Simulation summary

- NaLaOSe [R3m], neutral Se monovacancy (V(Se)), 28-atom supercell, elemental reference states: r2SCAN E_form 4.21 eV
- Ca2NiH4 [Cmmm], substitutional Cd impurity at the Ca site (Cd(Ca)), 1 in every 8 substituted: PBE near-Fermi-level density of states (DOS, window half-width ≈ 0.4 eV) 0.272 states/eV per atom
- layered hexagonal AlN(10-10) surface [P6_3/mmc], 14.3 Å slab: PBE mean nearest-neighbor separation 1.905 angstrom, separation of the film's two opposite outermost atomic planes 12.53 angstrom, shortest interatomic distance d_min 1.876 angstrom
- Cu2FeSnS4 [Fmm2], substitutional Bi impurity at the Sn site (Bi(Sn)), 1 in every 4 substituted: SevenNet-0 (machine-learned potential) energy of substitution 0.59 eV
- VCrF6 [R-3]: CHGNet 0.3.0 (machine-learned potential) GH 21.82 GPa, isotropic Young's modulus in the Voigt–Reuss–Hill (VRH) scheme 52.44 GPa, highest Γ-point phonon frequency of the simulation cell 514.6 cm^-1, E_mix (ref. VF3 and CrF3, both R-3c) -12.25 meV atom⁻¹, Hill-averaged Poisson ratio 0.202, longitudinal sound speed in the polycrystalline material 4.121 km/s
- Ba2CaB2O6 [C2/m]: AM05 (remark: doubtful: it includes the strain energy of another functional's geometry) heat of formation -2.96 eV/atom
- AlBN2 [P3m1], neutral B-on-N antisite defect (B(N)) (next to 1 Al and 3 B), 36-atom supercell, elemental reference states: PBE+D3(BJ) (remark: doubtful: it includes the strain energy of another functional's geometry) E_form 5.26 eV
- ordered TaAs0.5P0.5 [Pc]: HSE06+D3(BJ)-ATM (remark: doubtful: it includes the strain energy of another functional's geometry) E_mix (ref. TaAs and TaP, both I41md) 19.43 meV atom⁻¹
- ZrO2 [Pca2_1], neutral O monovacancy (V(O)) (3-fold site), Zr-rich limit, 24-atom supercell: MACE-MPA-0 (machine-learned potential) E_form 0.66 eV
- In3GaSe3S [P3m1]: HSE06@PBE calculated widest gap in the density of states around EF 0.929 eV, calculated gap between the highest occupied and lowest unoccupied levels 0.929 eV
- ordered Zr0.75Ti0.25O2 [P-43m]: PBE unit-cell edge length a 5.111 angstrom, calculated density 5.593 g/cm3, mean nearest-neighbor separation 2.013 angstrom, avg. distance from Zr to its 8 NNs 2.232 angstrom
- Zr(0 0 1) surface [Fm-3m], 4.5 Å slab: MACE-MPA-0 (machine-learned potential) surface energy per unit area 1.26 J/m^2; vs lab value: Zr (α (hcp), P63/mmc): mean surface energy = 1.9 J/m²
- Rb2CO3 [P6_3/mcm]: r2SCAN heat of formation -1.84 eV/atom; vs lab value: Rb2CO3 (P21/c): formation enthalpy = -1136 kJ/mol (298 K)
- In2AsSb [P3m1], (11-20) surface, 4.4 Å film: PET-OMat-S+D3(BJ) (machine-learned potential) surface energy per unit area 0.48 J/m^2
- WGeSi [I4mm]: PBEsol K0 213 GPa
- SnGeSTe [R3m]: PBEsol heat of formation -0.27 eV/atom